Simulation summary

When PdSeS (space group P2$_1$3, no. 198) is calculated with r²SCAN (remark: doubtful: it includes the strain energy of another functional's geometry), the ΔH$_{mix}$ relative to PdSe$_2$ (Pa$\bar{3}$) and PdS$_2$ (Pa$\bar{3}$) is 20.01 meV/atom. When Pd4Se7S (space group R3) is calculated with r²SCAN (remark: doubtful: it includes the strain energy of another functional's geometry), the ΔH$_{mix}$ relative to PdSe$_2$ (Pa$\bar{3}$) and PdS$_2$ (Pa$\bar{3}$) is 8.930 meV/atom.